{"formula": "Si(100)-2×1 fully covered by F-Si-Si-F dimers", "case": "recoil ejection of SiF from the surface, kick 25° from the outward normal at a random open azimuth to the group SiF as a whole, which has 3 Si-Si bonds to the surface and whose Si lies 1.51 Å below the highest atom, 1.18 nm² cell at 0 K", "xc": "r²SCAN molecular dynamics", "remark": "not checked against measurements", "estimated asymptotic outward kinetic energy of SiF for an initial recoil energy of 8.762 eV [eV]": 0.07, "estimated asymptotic outward kinetic energy of SiF for an initial recoil energy of 9.244 eV [eV]": 0.45, "estimated asymptotic outward kinetic energy of SiF for an initial recoil energy of 9.956 eV [eV]": 1.14}